Simulation summary

Sr₃Ir₂Ga₄ [No. 12] / PET-OMat-S (machine-learned potential) / VRH shear modulus G 21.86 GPa / polycrystalline Young's modulus (Hill) 56.82 GPa / Poisson's ratio (Voigt–Reuss–Hill average) 0.300 / longitudinal wave speed c_L in a polycrystal 3.287 km s⁻¹ / isotropic aggregate V_S 1.758 km s⁻¹ / Debye temperature from elastic constants 202.2 K
Ru₃Co₆Cu₅ [No. 156], substitutional gold on the ruthenium site (Au_Ru) (site 2 of 3), 16.7% Au doping / DFT-PBEsol (remark: doubtful) / DOS near E_F (about ±0.4 eV) 0.918 states/eV per atom / near-E_F spin polarization -26.75 % / largest atomic spin magnetic moment 1.638 Bohr magnetons
ZrTiSn [P4/nmm] / PET-OMAD-S (machine-learned potential) / C44 45.66 GPa / Poisson's ratio (Voigt–Reuss–Hill average) 0.365
UFeSi [No. 62], (010) surface, 5.8 Å thick / DFT (r2SCAN) / work function Φ 3.97 eV
CoNi3Si4 [Pmc21] / PET-OMat-S (machine-learned potential) / V/N 12.0 A^3/atom
Ti₃NbCo₈ [No. 8], substitutional tantalum on the titanium site (Ta_Ti) (next to 12 Co and 4 Ti), 1/9 substitution / hybrid DFT (HSE06) (remark: doubtful: it includes the strain energy of another functional's geometry) / substitution energy 0.06 eV
ThCrS3 [Pnma], (001) surface, 11.7 Å film / DFT (r2SCAN) (remark: not the ground state; doubtful) / work function Φ 4.08 eV
Sb₂SSe₂ [No. 160], 2D sheet, 3-layer / rVV10 / cleavage energy 0.44 J m-2